Calculated properties

zinc blende Si0.5Ge0.5 [F-43m], Hg at the Si position, an ordered alloy, charge 0, spin 1, about C3v symmetry, nucleus: Hg with 4 Ge at 2.49 to 2.59 Å, part of the defect, 2.59 Å from the atom with the most spin by DD-PBE0 on HSE06 geometries (remark: the ground state is unsure; the isotropic part lacks core polarization) → Fermi contact hyperfine coupling of ¹⁹⁹Hg -258 MHz, anisotropic ¹⁹⁹Hg hyperfine constant b (A∥ = a + 2b) -57.7 MHz
diamond (carbon), Hg on a lattice site, charge 0, spin 1, about C2v symmetry, nucleus: Hg with 4 C at 1.91 to 1.96 Å, part of the defect, 1.96 Å from the atom with the most spin by PBEsol on HSE06 geometries (remark: the isotropic part lacks core polarization) → Fermi contact hyperfine coupling of ¹⁹⁹Hg -270 MHz, anisotropic ¹⁹⁹Hg hyperfine constant b (A∥ = a + 2b) -155 MHz